α-cristobalite SiO2(101) with 4.9 single silanols per nm², reaction O-H* + BCl3 + MeNH2 → O-BCl2* + MeNH2·HCl (first ligand exchange), 1.63 nm² cell
functional: RPBE//r²SCAN+rVV10
remark: not checked against measurements
co-adsorption energy, both molecules, before reaction (negative = bound): -1.13 eV
E(separated products) − E(separated reactants): -0.72 eV
ΔE (separated reactants → adsorbed products, before desorption): -1.30 eV
energy of desorption of the volatile reaction product: 0.58 eV